Formula	System	Functional	Remark	Result
N on O's site in amorphous Ga-Zn oxide (Ga:Zn = 1:1)	at an O site originally bonded to Ga at 1.86 Å, Ga at 1.87 Å, Zn at 1.93 Å	r2SCAN meta-GGA	a learned potential made the glass; not checked against measurements, and a related check on crystals missed; one site in one model	ΔE for filling V_O with ½N$_2$ (q = 0 → -1, E$_F$ = E$_{CBM}$, negative if favorable) 0.14 eV; ΔE for filling V_O with ½N$_2$ (q = +2 → -1, E$_F$ = E$_{CBM}$, negative if favorable) -0.64 eV
single Cl-for-O substitution in an amorphous oxide with cation composition In:Ga:Zn = 1:3:2	O site coordinated by one Ga (1.79 Å), two Zn (1.94, 2.10 Å) and one In (2.41 Å) in the pristine host	HISS	a learned potential made the glass; not checked against measurements; one site in one model; includes a lasting rearrangement of the glass	ΔE for filling V_O with ½Cl$_2$ (q = 0 → +1, E$_F$ = E$_{CBM}$, negative if favorable) -0.18 eV
single Cl-for-O substitution in an amorphous oxide with cation composition In:Ga:Zn = 2:1:1	on a threefold-coordinated O site with In neighbors at 2.02, 2.06 and 2.12 Å in the pristine host	HSE06 (relaxed in HSE06)	a learned potential made the glass; not checked against measurements; one site in one model	ΔE for filling V_O with ½Cl$_2$ (q = 0 → +1, E$_F$ = E$_{CBM}$, negative if favorable) -0.74 eV; ΔE for filling V_O with ½Cl$_2$ (q = +2 → +1, E$_F$ = E$_{CBM}$, negative if favorable) -1.32 eV
N-for-O substitution in amorphous In-Ga oxide with 1 In to every 5 Ga	mean value over the sites	r2SCAN meta-GGA	a learned potential made the glass; not checked against measurements, and a related check on crystals missed; the sites that gave a value needn't be typical	ΔE for filling V_O with ½N$_2$ (q = +2 → -1, E$_F$ = E$_{CBM}$, negative if favorable) -0.82 eV